Computed values

| crystal | space group | case | functional | remark | result |
|---|---|---|---|---|---|
| Si2N2O | Cmc21 | oxygen–silicon divacancy (VO–VSi), charge -1, spin 1/2, about C1 symmetry, nucleus: Si with 1 O at 1.63 Å and 3 N at 1.69 to 1.76 Å, 1.69 Å from the atom with the most spin | r2SCAN on HSE06 geometries | - | Voronoi atomic spin population ρ 0.004 electrons |
| β-Si3N4 | - | Mg-vacancy pair (MgSi–VN), charge 0, spin 1/2, on the N site with 3 Si at a mean 1.73 Å, about Cs symmetry, nucleus: Si with 4 N at 1.72 to 1.76 Å, 4.75 Å from the atom with the most spin, mean of 2 alike | r2SCAN on HSE06 geometries | this charge is never the stable one | Voronoi atomic spin population ρ 0.003 electrons |
| 4H-SiC | - | Al-C pair (Al_Si–C_i), 4H polytype, charge 0, spin 1/2, on the quasi-cubic site of Si, about Cs symmetry, nucleus: Si with 4 C at 1.85 to 1.90 Å, 4.54 Å from the atom with the most spin, mean of 2 alike | PBEsol on HSE06 geometries | - | Voronoi atomic spin population ρ 0.006 electrons |
| α-Al2O3 | R-3c | substitutional C impurity at the O site (CO), charge +3, spin 1/2, about C1 symmetry, nucleus: Al with 5 O at 1.76 to 2.07 Å and 1 C at 2.16 Å, 2.16 Å from the atom with the most spin | DD-PBE0 on HSE06 geometries | - | Voronoi atomic spin population ρ 0.038 electrons |
| diamond cubic Si | Fd-3m | substitutional Fe (FeSi), charge 0, spin 2, about Cs symmetry, nucleus: Fe with 4 Si at 2.39 to 2.44 Å, part of the defect and with the most spin | HSE06 | - | Voronoi atomic spin population ρ 3.622 electrons; atomic s spin population ρs (PAW sphere) 0.029 electrons; p-projected spin magnetization within the atom's PAW sphere 0.093 electrons; d-orbital spin population in the atom's PAW sphere 3.237 electrons |
| 3C-GaP | - | vacant P site (VP), charge -2, spin 1/2, about C2 symmetry, nucleus: Ga with 3 P at 2.39 to 2.58 Å and 1 Ga at 2.73 Å, 3.25 Å from the atom with the most spin, mean of 2 alike | HSE06 | this charge is never the stable one | Voronoi atomic spin population ρ 0.070 electrons; atomic s spin population ρs (PAW sphere) 0.022 electrons; p-projected spin magnetization within the atom's PAW sphere 0.015 electrons; d-orbital spin population in the atom's PAW sphere 0.008 electrons |
| wurtzite AlN | P63mc | vacancy-H pair (Va_Al–H_i), charge +1, spin 3/2, about Cs symmetry, nucleus: Al with 4 N at 1.87 to 1.88 Å, 1.88 Å from the atom with the most spin, mean of 2 alike, the higher in isotropic coupling's size of 2 such | r2SCAN on HSE06 geometries | a state with opposed spins is lower; the ground state is unsure | Voronoi atomic spin population ρ -0.002 electrons |
| monoclinic HfO2 | - | Ti interstitial (Ti_i), charge +3, spin 1/2, about C1 symmetry, nucleus: Hf with 7 O at 2.00 to 2.29 Å, 3.17 Å from the atom with the most spin | PBEsol on HSE06 geometries | - | Voronoi atomic spin population ρ 0.010 electrons |
| low quartz (SiO2) | - | Al-vacancy pair (AlSi–VO), charge 0, spin 1/2, about C1 symmetry, nucleus: Si with 3 O at 1.60 to 1.61 Å, with the most spin | PBEsol on HSE06 geometries | this charge is never the stable one | Voronoi atomic spin population ρ 0.526 electrons |
| hexagonal La2O3 | P-3m1 | N-vacancy pair (NO–VLa), charge +1, spin 1/2, on the O site with 4 La at a mean 2.39 Å, about C1 symmetry, nucleus: La with 7 O at 2.35 to 2.61 Å and 1 N at 2.96 Å, 2.96 Å from the atom with the most spin | HSE06 | - | Voronoi atomic spin population ρ 0.003 electrons; f-orbital spin population in the atom's PAW sphere 0.001 electrons |
| InGaZnO4 | P2/m | Hf-vacancy pair (HfIn–VZn), Ga and Zn ordered in rows, charge 0, spin 1/2, on the In site with 6 O at a mean 2.19 Å, about C1 symmetry, nucleus: In with 6 O at 2.11 to 2.24 Å, 4.75 Å from the atom with the most spin | r2SCAN on HSE06 geometries | this charge is never the stable one | Voronoi atomic spin population ρ 0.000 electrons |
| beta-Ga2O3 | C2/m | substitutional Fe impurity at the Ga site (FeGa), charge +1, spin 2, on the Ga site with 6 O at a mean 2.00 Å, about C1 symmetry, nucleus: Fe with 6 O at 1.84 to 2.16 Å, part of the defect and with the most spin | PBEsol on HSE06 geometries | the ground state is unsure | Voronoi atomic spin population ρ 3.198 electrons |
| zinc-blende SiGe | F-43m | vacancy of Ge next to a vacancy of Si, an ordered alloy, charge -2, spin 1, about Cs symmetry, nucleus: Si with 4 Ge at 2.40 to 2.42 Å, 8.06 Å from the atom with the most spin, mean of 2 alike | DD-PBE0 on HSE06 geometries | - | Voronoi atomic spin population ρ 0.017 electrons |
| zircon-type HfSiO4 | - | H interstitial (H_i), charge 0, spin 1/2, about C2 symmetry, nucleus: O with 1 Si at 1.64 Å and 2 Hf at 2.14 to 2.21 Å, 2.04 Å from the atom with the most spin, mean of 2 alike | r2SCAN on HSE06 geometries | this charge is never the stable one | Voronoi atomic spin population ρ 0.061 electrons |
| cubic Y2O3 | - | vacant Y site (VY), charge +1, spin 1, on the Y site with 6 O at a mean 2.28 Å, about C1 symmetry, nucleus: Y with 6 O at 2.17 to 2.40 Å, 2.4 Å from the atom with the most spin | r2SCAN on HSE06 geometries | the state is in doubt | Voronoi atomic spin population ρ -0.006 electrons |